First-principles data

Q: What does transition-state theory on rev-vdW-DF2//r²SCAN+rVV10 (no better than guessing on published processes) give for the initial uptake of HfCl4 after the inhibitor pyridine (100 Pa; a layer with a one-molecule gap in each cell wherever it stays) on clean TiN(100) vs. a-SiO2 with 4.1 OH/nm² (precursor at 10 Pa) (remark: this method missed its lab check on sticking probabilities; first steps on ideal surfaces, not a film's selectivity; one patch of a glass that a learned potential made; the limits are for a further step that takes 1 s or no time; the slab has a lower form; this approach missed its lab check on selectivity; uptake on TiN(100) may be too high)?
A: The lower limit of log10 of the uptake rate on TiN(100) over that on SiO2 (150 °C) is -11.7, the lower limit of log10 of the uptake rate on TiN(100) over that on SiO2 (250 °C) is -12.3, the lower limit of log10 of the uptake rate on TiN(100) over that on SiO2 (350 °C) is -12.4, the upper limit of log10 of the uptake rate on TiN(100) over that on SiO2 (150 °C) is -7.1, the upper limit of log10 of the uptake rate on TiN(100) over that on SiO2 (250 °C) is -6.3 and the upper limit of log10 of the uptake rate on TiN(100) over that on SiO2 (350 °C) is -5.4.